DFT results

D513 Ni2Al3(11-20) under a thin melt-quenched Al2O3 layer, 52 atoms/nm² layer, averaged over 2 samples, 135 Å² surface cell
functional: DFT (r2SCAN)
remark: a learned potential made the layer
mean Al-Al bond length between added atoms and the substrate: 2.73 Å
mean Al-O bond length between added atoms and the substrate: 1.88 Å
mean Ni-Al bond length between added atoms and the substrate: 2.51 Å

Al-terminated θ-CuAl2(001) under a thin melt-quenched Al2O3 layer, 49 atoms/nm² layer, averaged over 2 samples, 144 Å² surface cell
functional: DFT (r2SCAN)
remark: a learned potential made the layer
mean Al-Al bond length between added atoms and the substrate: 2.73 Å
mean Al-O bond length between added atoms and the substrate: 1.87 Å